AuCuHfTi [P4mm]; r2SCAN; B0: 147 GPa
lithium metatantalate [P213]; r2SCAN; B0: 129 GPa [measured: LiTaO3 (R3c): bulk modulus 124.6 GPa (single crystal, 298 K, constant E, Reuss value from measured single-crystal elastic constants)]
Ge3Y2 [Immm]; r2SCAN; B0: 80 GPa
MgSe3Y2 [I4/mmm]; r2SCAN; B0: 77 GPa
CNb4Ni2 [Fd-3m]; r2SCAN; B0: 220 GPa
Ga2Rh4ScY [P4/mmm]; r2SCAN; B0: 165 GPa
AgBaPtSn2 [P4/nmm]; r2SCAN; B0: 73 GPa
potassium yttrium tetrafluoride [P31]; r2SCAN; B0: 55 GPa
S8ZnZr4 [R-3m]; r2SCAN; B0: 46 GPa
CsLi2BS3 [Pnma]; r2SCAN; B0: 24 GPa
La3CoSi3 [C2/m]; r2SCAN; B0: 63 GPa
Ge3NiSr [I4mm]; r2SCAN; B0: 83 GPa
Ce3Cl3NbO6 [P63/m]; r2SCAN+U; B0: 100 GPa
Mo3Nb3W2 [Immm]; r2SCAN; B0: 246 GPa
BaSnGe3O9 [P-6c2]; r2SCAN; B0: 103 GPa
AgCa2FeO3Se [P4/nmm]; r2SCAN; B0: 98 GPa